We ran r²SCAN+rVV10 on the reaction Si-CH3 + HCl → Si-Cl + CH4 of one molecule with one Si-CH3 bond in hydrogenated amorphous silicon carbide (SiC:H) with 42% H (modelled as Si40C44H60) (at one 1.89 Å bond picked for a low product, with the attacked Si bonded to 4 C, and the leaving C to 3 H and 1 Si at angles of 104°, 109° and 122° to the bond) (remark: the glass is a bond-switching model; the highest of 2 saddles) and found that its zero-point correction to the transition-state energy (relative to the free gas and the empty glass) is -0.01 eV.